Within HSE06, TaMo₅ (Cmmm) is found to have a heat of formation of -0.10 eV per atom.
Ag₂YBiTe₄ (P2/m) was studied in r²SCAN, where its heat of formation equals -0.60 eV per atom.
SrMg₄Sc (F4̄3m) was studied in PBEsol, where its heat of formation equals 0.01 eV per atom.
Within rSCAN, YAgSe2 (Pmm2) (remark: doubtful: it includes the strain energy of another functional's geometry) is found to have a heat of formation of -1.33 eV per atom.
Within N12, ZrAu (P4/nmm) is found to have a heat of formation of -0.51 eV per atom.
Within PBEsol, Ti₂S₂SeTe (P3m1) (remark: doubtful: it includes the strain energy of another functional's geometry) is found to have a heat of formation of -1.14 eV per atom.
Within PET-MAD-S 1.6 (machine-learned potential), Na₄BaSb₂ (R3̄m) is found to have a heat of formation of -0.78 eV per atom.
Within LDA, Sc8LiMg3 (Cm) (remark: doubtful: it includes the strain energy of another functional's geometry) is found to have a heat of formation of 0.04 eV per atom.